compound, case, theory, remark, centre-of-mass distance to the sheet's mid-plane [angstrom], in-plane distance from the molecule's centre of mass to the defect centre [angstrom], tilt angle of the molecular axis from the sheet normal [degrees], Bader charge of the molecule [e], smallest molecule–sheet N···N distance [angstrom], "nearest N–B distance (N in the molecule, B in the sheet) [angstrom]"
one N2 molecule on free-standing monolayer h-BN with a divacancy, bound by physisorption, r2SCAN+rVV10, the molecule can also react with the sheet, 3.09, 0.40, 84, -0.01, 3.28, 3.48